Task: estimate the MS1 result for orthorhombic SrCaAg6 in Pmm2, No. 25.
Answer: near-Fermi-level density of states (DOS, window half-width ≈ 0.4 eV) 0.375 states/eV per atom

Q: What does HSE12s give for LaGa3Al in I4mm?
A: The near-Fermi-level density of states (DOS, window half-width ≈ 0.4 eV) is 0.331 states/eV per atom.

Q: What does MS1 give for rhombohedral Zr3ON in R3c, No. 161?
A: The near-Fermi-level density of states (DOS, window half-width ≈ 0.4 eV) is 0.421 states/eV per atom.

Q: What does MS-B86bl give for Cl substituting for S (site 2 of 4) in VSn2NbS8 in P2/m (1 in 16)?
A: The near-Fermi-level density of states (DOS, window half-width ≈ 0.4 eV) is 0.117 states/eV per atom, the spin polarization around the Fermi energy is 52.26 %, the total magnetic moment per cell is 4.998 μ_B and the max. atomic spin moment ms is 1.747 μ_B.

Q: What does HISS give for Yb_{Bi}^{0} in cubic Yb4Bi3 in I-43d, No. 220 (supercell of 28 atoms)?
A: The near-Fermi-level density of states (DOS, window half-width ≈ 0.4 eV) is 0.238 states/eV per atom.

Q: What does HLE17 give for a neutral Zn vacancy in Ti4ZnGe7 in I-4m2 (48-atom cell)?
A: The near-Fermi-level density of states (DOS, window half-width ≈ 0.4 eV) is 0.510 states/eV per atom.

Q: What does LAK give for Sb substituting for Ge (6-fold site) in Ca3Mg4Ge4 in C2/m (1 in 12)?
A: The near-Fermi-level density of states (DOS, window half-width ≈ 0.4 eV) is 0.157 states/eV per atom.

Task: estimate the r2SCAN+SOC result for tetragonal ZrNiGe in P4/nmm, No. 129.
Answer: near-Fermi-level density of states (DOS, window half-width ≈ 0.4 eV) 0.561 states/eV per atom

Q: What does HSE06 hybrid DFT give for Va_{Rh}^{0} in cubic RhPd3 in Pm-3m, No. 221 (supercell of 32 atoms)?
A: The near-Fermi-level density of states (DOS, window half-width ≈ 0.4 eV) is 1.108 states/eV per atom.

Q: What does DFT (PBEsol) give for monoclinic Sc4Ni6Sn3Ge in Pm, No. 6?
A: The near-Fermi-level density of states (DOS, window half-width ≈ 0.4 eV) is 0.655 states/eV per atom and the excess enthalpy over a mechanical mixture of R3m Sc2Ni3Sn2 and R3m Sc2Ni3Ge2 is 6.865 meV/atom.

Task: estimate the SCAN+rVV10 result for rhombohedral BaCaIrGa in R3m, No. 160.
Answer: near-Fermi-level density of states (DOS, window half-width ≈ 0.4 eV) 0.777 states/eV per atom

Q: What does r2SCAN meta-GGA give for Va_{Hf}^{0} in trigonal VHfNbC3 in P3m1, No. 156 (supercell of 24 atoms)?
A: The near-Fermi-level density of states (DOS, window half-width ≈ 0.4 eV) is 0.338 states/eV per atom.

Q: What does HSE12 give for tetragonal Zr6Sn2O in P4/mnc, No. 128?
A: The near-Fermi-level density of states (DOS, window half-width ≈ 0.4 eV) is 0.427 states/eV per atom.

Task: estimate the r2SCAN meta-GGA result for Al substituting for Fe in bcc Fe in Im-3m (1 in 32).
Answer: near-Fermi-level density of states (DOS, window half-width ≈ 0.4 eV) 0.733 states/eV per atom, spin polarization around the Fermi energy -34.45 %, total magnetic moment per cell 77.52 μ_B and max. atomic spin moment ms 2.597 μ_B

Q: What does r2SCAN meta-GGA give for Pd_{Zn} in Ti2ZnN MAX phase (1/8 substitution)?
A: The near-Fermi-level density of states (DOS, window half-width ≈ 0.4 eV) is 0.530 states/eV per atom.

Task: estimate the WC result for Au_{i}^{0} in orthorhombic Ba6Au2Al in Fmmm, No. 69 (supercell of 27 atoms).
Answer: near-Fermi-level density of states (DOS, window half-width ≈ 0.4 eV) 0.791 states/eV per atom

Task: estimate the HSE06 hybrid DFT result for trigonal W3CrCN3 in P3m1, No. 156.
Answer: near-Fermi-level density of states (DOS, window half-width ≈ 0.4 eV) 0.422 states/eV per atom

Task: estimate the r2SCAN meta-GGA result for Mg_{Zn} in tetragonal PtAu2Zn in P4mm, No. 99 (1/8 substitution).
Answer: near-Fermi-level density of states (DOS, window half-width ≈ 0.4 eV) 0.295 states/eV per atom

Q: What does r2SCAN meta-GGA give for Au substituting for Ag in Ca3Pd2Ag in P4/mmm (1 in 4)?
A: The near-Fermi-level density of states (DOS, window half-width ≈ 0.4 eV) is 0.375 states/eV per atom.

Task: estimate the r2SCAN meta-GGA result for Re_{Nb}^{0} (site 2 of 2) in orthorhombic Nb2WReSe8 in Pmm2, No. 25 (supercell of 24 atoms).
Answer: near-Fermi-level density of states (DOS, window half-width ≈ 0.4 eV) 0.290 states/eV per atom, spin polarization around the Fermi energy 5.34 %, total magnetic moment per cell 1.25 μ_B and max. atomic spin moment ms 0.300 μ_B

Q: What does HSE06 hybrid DFT give for Ni_{Ti} in alpha-titanium (1/36 substitution)?
A: The near-Fermi-level density of states (DOS, window half-width ≈ 0.4 eV) is 0.697 states/eV per atom.

Q: What does HSE06 hybrid DFT give for C_{i}^{0} in cubic HfFe5 in F-43m, No. 216 (supercell of 24 atoms)?
A: The near-Fermi-level density of states (DOS, window half-width ≈ 0.4 eV) is 0.232 states/eV per atom, the spin polarization around the Fermi energy is 18.43 %, the total magnetic moment per cell is 50.4 μ_B and the max. atomic spin moment ms is 3.264 μ_B.

Q: What does DFT-LDA give for YSi3 in I4/mmm?
A: The near-Fermi-level density of states (DOS, window half-width ≈ 0.4 eV) is 0.375 states/eV per atom.

Task: estimate the DFT-LDA result for a neutral Pt vacancy in Ti2Pt3Pd3 in P63/mmc (48-atom cell).
Answer: near-Fermi-level density of states (DOS, window half-width ≈ 0.4 eV) 0.416 states/eV per atom

Q: What does r2SCAN meta-GGA give for a neutral Se vacancy in a sheet of Nb3Se2 (45-atom cell)?
A: The near-Fermi-level density of states (DOS, window half-width ≈ 0.4 eV) is 0.446 states/eV per atom.

Q: What does HSE06 hybrid DFT give for Nb_{Zr}^{0} in hexagonal ZrNb2N3 in P-6m2, No. 187 (supercell of 48 atoms)?
A: The near-Fermi-level density of states (DOS, window half-width ≈ 0.4 eV) is 0.236 states/eV per atom.

Q: What does MS1 give for tetragonal Sc2MnPt9 in P4/mmm, No. 123?
A: The near-Fermi-level density of states (DOS, window half-width ≈ 0.4 eV) is 0.672 states/eV per atom, the spin polarization around the Fermi energy is 14.39 % and the max. atomic spin moment ms is 4.088 μ_B.

Task: estimate the revTPSS result for orthorhombic Mg15CdRh8 in Imm2, No. 44.
Answer: near-Fermi-level density of states (DOS, window half-width ≈ 0.4 eV) 0.418 states/eV per atom

Q: What does r2SCAN meta-GGA give for Al_{La}^{0} in tetragonal La2Au3GaAl4 in P-4m2, No. 115 (supercell of 30 atoms)?
A: The near-Fermi-level density of states (DOS, window half-width ≈ 0.4 eV) is 0.407 states/eV per atom.

Task: estimate the DFT (PBEsol) result for tetragonal Ti3RuCoCu in P4mm, No. 99.
Answer: near-Fermi-level density of states (DOS, window half-width ≈ 0.4 eV) 0.931 states/eV per atom

Task: estimate the r2SCAN meta-GGA result for Ag_{Pd} (8-fold site) in trigonal Mg3Pd4Al2 in P-3m1, No. 164 (1/16 substitution).
Answer: near-Fermi-level density of states (DOS, window half-width ≈ 0.4 eV) 0.344 states/eV per atom

Q: What does DFT-LDA give for monoclinic Ag2ZnSi2 in C2/m, No. 12?
A: The near-Fermi-level density of states (DOS, window half-width ≈ 0.4 eV) is 0.330 states/eV per atom.